Calculated properties

| Crystal | Symmetry | Method | Excess of the least direct gap over the band gap by DD-r2SCANH [eV] |
|---|---|---|---|
| VNa3O4 | I-42m | DD-r2SCANH | 0.19 |
| ZrGe2O6 | P4_2/mnm | DD-r2SCANH with spin-orbit coupling | 0.00 |
| VZn2BiO6 | P-1 | DD-r2SCANH with spin-orbit coupling | 0.03 |
| K4P2O7 | P6_3/mmc | DD-r2SCANH | 0.00 |
| CdH4P2O4 | C2/c | DD-r2SCANH with spin-orbit coupling | 0.08 |
| NiSi3P4 | I-42m | DD-r2SCANH | 0.16 |
| Ta2AsS10 | P2_12_12 | DD-r2SCANH with spin-orbit coupling | 0.08 |
| WAg2S4 | I-42m | DD-r2SCANH with spin-orbit coupling | 0.37 |
| Ba3In2O6 | I4/mmm | DD-r2SCANH with spin-orbit coupling | 0.73 |
| ZnCsP | P6_3/mmc | DD-r2SCANH with spin-orbit coupling | 0.50 |
| zinc-blende AlSb | - | DD-r2SCANH with spin-orbit coupling | 0.56 |
| Al2Zn2S5 | C2 | DD-r2SCANH with spin-orbit coupling | 0.10 |
| wolframite NbInO4 | - | DD-r2SCANH with spin-orbit coupling | 0.13 |
| AgIn5Se4S4 | P-42m | DD-r2SCANH with spin-orbit coupling | 0.16 |
| chalcopyrite CdSiAs2 | - | DD-r2SCANH with spin-orbit coupling | 0.00 |
| BeCu2SiTe4 | I-4 | DD-r2SCANH with spin-orbit coupling | 0.32 |
| ordered Mg0.75Hg0.25Se | P-43m | DD-r2SCANH with spin-orbit coupling | 0.00 |
| orthorhombic perovskite HfSrO3 | Pnma | DD-r2SCANH with spin-orbit coupling | 0.00 |
| ordered Cd0.75Zn0.25S | P-43m | DD-r2SCANH with spin-orbit coupling | 0.00 |
| Ruddlesden-Popper SnBa2O4 | I4/mmm | DD-r2SCANH with spin-orbit coupling | 0.32 |
| ordered MgTe0.8S0.2 | I-4m2 | DD-r2SCANH with spin-orbit coupling | 0.00 |
| CuHgSeI | Pna21 | DD-r2SCANH with spin-orbit coupling | 0.00 |
| CdBeSe2 | I-42d | DD-r2SCANH with spin-orbit coupling | 0.00 |
| NbHfNa3Si3O12 | Cc | DD-r2SCANH with spin-orbit coupling | 0.01 |
| MgCsH3 | R-3m | DD-r2SCANH with spin-orbit coupling | 0.59 |
| HgGa2Se2 | R-3m | DD-r2SCANH with spin-orbit coupling | 0.05 |
| ZB GaAs | - | DD-r2SCANH with spin-orbit coupling | 0.00 |
| InCd2AgS4 | Cm | DD-r2SCANH with spin-orbit coupling | 0.00 |
| La2Si3O9 | P6_3/m | DD-r2SCANH with spin-orbit coupling | 0.24 |
| KTlO2 | R-3m | DD-r2SCANH with spin-orbit coupling | 0.13 |
| NbLi3O4 | I-43m | DD-r2SCANH with spin-orbit coupling | 0.00 |
| CaScAlSiO6 | P21/c | DD-r2SCANH | 0.00 |